First-principles data

With r2SCAN+D3(BJ)-ATM, we obtain for ZnCdMg2O4 (#115) a mean electron mass of 0.29 electron masses. Calculations on Zn4TeS3 (#186) with PBEsol yield a mean electron mass of 0.15 electron masses. Calculations on HfZnMgO4 (#8) with PBEsol yield a mean electron mass of 0.40 electron masses. Calculations on Al2PbS4 (#97) with revTPSS yield a mean electron mass of 0.27 electron masses. Calculations on Be2CsCl5 (#5) with HSE06 yield a mean electron mass of 0.43 electron masses. Calculations on BiScKCsSe4 (#10) with LMBJ yield a mean electron mass of 0.47 electron masses. With r2SCAN, we obtain for ZnAgCuSiTe4 (#82) a mean electron mass of 0.08 electron masses. With MGGAC, we obtain for Cs3SbTe3 (R3m) a mean electron mass of 0.48 electron masses. With HSE06, we obtain for SnPb2MgTe3S (#6) a mean electron mass of 0.15 electron masses. Calculations on Zn3Mg3S2Se4 (#8) with PBEsol+U yield a mean electron mass of 0.16 electron masses. With mBEEF, we obtain for K5BrI4 (I4/mmm) a mean electron mass of 0.41 electron masses. With PBEsol, we obtain for KSbTe2 (R3m) a mean electron mass of 0.14 electron masses. With r2SCAN, we obtain for Y2OH4 (#166) a mean electron mass of 0.95 electron masses. Calculations on BiHgKF6 (#174) with vdW-DF3-opt1 (remark: doubtful) yield a mean electron mass of 2.47 electron masses. With HSEsol, we obtain for Ba4PBiO (#107) a mean electron mass of 0.24 electron masses. Calculations on BaHN (#62) with r2SCAN yield a mean electron mass of 0.48 electron masses. Calculations on ZnGeAsSb (#9) with HSE06 yield a mean electron mass of 0.04 electron masses. Calculations on InSiTe3 (#148) with HSE06+D3(BJ) (remark: doubtful) yield a mean electron mass of 0.36 electron masses. With AK13, we obtain for ZrAg3NaSe4 (#215) a mean electron mass of 2.42 electron masses. Calculations on AlBi3Se6 (#160) with rVV10 (remark: doubtful) yield a mean electron mass of 0.17 electron masses. Calculations on Ta3NaLi2O9 (#164) with HISS+SOC yield a mean electron mass of 0.44 electron masses. Calculations on CaBaF2Br2 (#99) with revTPSS yield a mean electron mass of 0.57 electron masses. Calculations on TaBiS4 (#88) with r2SCAN+D3(BJ)-ATM yield a mean electron mass of 0.50 electron masses. Calculations on CdZnMgSeTe2 (#5) with rev-vdW-DF2 yield a mean electron mass of 0.10 electron masses. Calculations on NbRuAs (F-43m) with MS2 yield a mean electron mass of 0.30 electron masses. Calculations on NbZnLaBaO6 (#1) with LDA (remark: doubtful) yield a mean electron mass of 1.94 electron masses. Calculations on AuRb4I2Cl (#10) with r2SCAN+D3(BJ)-ATM+SOC (remark: doubtful) yield a mean electron mass of 1.01 electron masses. Calculations on potassium tellurate (#139) with r2SCAN+D3(BJ) yield a mean electron mass of 0.65 electron masses. Calculations on B2NP (P-4m2) with TASK yield a mean electron mass of 0.29 electron masses. With r2SCAN, we obtain for GaAgCl3Br (#1) a mean electron mass of 0.47 electron masses. With r2SCAN+D3(BJ), we obtain for POCl (#129) a mean electron mass of 0.29 electron masses. With TASK, we obtain for CaHg2Zn2Se5 (I-4m2) a mean electron mass of 0.17 electron masses.